compound; space group; case; functional; remark; result
stannite Cu₂CdSnS₄; -; uniaxial ε_[110] = +1%, ε⊥ = 0; DFT (PBEsol); -; "E_strained − E_unstrained 0.664 meV/atom; σ (uniaxial, tension positive) 1.184 GPa"
W₆PtAl; Pm-3; -; r2SCAN meta-GGA; -; computed energy band gap 0.0 eV
LaLuO3; P3m1; -; DFT (PBEsol); without LO-TO splitting; highest-frequency Γ mode without LO–TO splitting 516 1/cm
Cu3Au-type PdCu₃; -; +0.75% axial strain in the [110] direction; DFT (PBEsol); -; "E_strained − E_unstrained 0.316 meV/atom; σ (uniaxial, tension positive) 1.224 GPa"